Calculated properties

[DFT-r2SCAN] a-InGaZnO4 at a low density of 5.53 g/cm³, H atom (of a hydroxyl; nearest O at 1.021 and 1.56 Å; its O has Ga at 1.90 Å (which has 4 O), Ga at 1.97 Å (6 O)) at interstitial H (charge -1; as a hydroxyl; nearest metals Ga at 2.4 Å, Ga at 2.5 Å, Zn at 2.5 Å, Zn at 2.7 Å and In at 2.9 Å) (remark: such values missed their lab check, which had only other elements; a learned potential made the glass; metals trap two of the electrons, and in HSE06 such forms are almost never as stable as charge +1; includes a lasting rearrangement of the glass): ²H NMR quadrupolar coupling parameter C_Q = 0.149 MHz, electric field gradient asymmetry parameter = 0.18
[DFT-r2SCAN] non-crystalline In–Ga–Zn oxide with [In]:[Ga]:[Zn] = 2:3:1, H atom (neighbours Ga at 1.60 Å (which has 3 O), In at 1.92 Å (5 O); nearest O at 2.43 and 2.50 Å) at an O vacancy holding one H (charge +1; as H on metal; the missing O was bonded to 2 In, 1 Ga and 1 Zn; nearest metals Ga at 1.8 Å, In at 2.1 Å, Zn at 2.5 Å, In at 2.5 Å and In at 3.6 Å) (remark: such values missed their lab check, which had only other elements; a learned potential made the glass): ²H NMR quadrupolar coupling parameter C_Q = 0.100 MHz, electric field gradient asymmetry parameter = 0.09
[LAK on r2SCAN geometries] Ga2O3 in the amorphous phase, H atom (of a hydroxyl; nearest O at 1.008 and 1.52 Å; its O has Ga at 1.85 Å (which has 4 O), Ga at 1.94 Å (5 O)) at interstitial H (charge +1; as a hydroxyl; nearest metals Ga at 2.2 Å, Ga at 2.3 Å, Ga at 2.6 Å, Ga at 2.9 Å and Ga at 2.9 Å) (remark: such values missed their lab check, which had only other elements; a learned potential made the glass; includes a lasting rearrangement of the glass): ²H NMR quadrupolar coupling parameter C_Q = 0.168 MHz, electric field gradient asymmetry parameter = 0.11
[DFT-r2SCAN] non-crystalline In–Ga–Zn oxide with [In]:[Ga]:[Zn] = 1:3:6, H atom (neighbours Ga at 1.78 Å (which has 3 O), Zn at 1.88 Å (3 O), Zn at 1.95 Å (3 O); nearest O at 2.68 and 2.73 Å) at an O vacancy holding one H (charge -1; as H on metal; the missing O was bonded to 1 Ga and 3 Zn; nearest metals Ga at 1.8 Å, Zn at 1.9 Å, Zn at 2.2 Å, Zn at 2.6 Å and Zn at 3.3 Å) (remark: such values missed their lab check, which had only other elements; a learned potential made the glass; metals trap two of the electrons, and in HSE06 such forms are almost never as stable as charge +1; the sign means little, as η is near 1): ²H NMR quadrupolar coupling parameter C_Q = -0.028 MHz, electric field gradient asymmetry parameter = 0.92